DFT results

SrNi₄Si [Cmmm] by r²SCAN → calculated density 6.84 g/cm3, energy above the convex hull of competing phases 54 meV atom⁻¹, cohesive energy (E_coh) 4.46 eV/atom, DOS at the Fermi level 0.44 per eV per atom
Fe5Al6Si2 [I-43m] by r²SCAN → site magnetic moment (max.) 2.33 Bohr magnetons, spontaneous magnetization 0.00 T, absolute value of the spin polarization at EF 0.00 %, energy of the lowest non-ferromagnetic order relative to the ferromagnetic state -15 meV per magnetic atom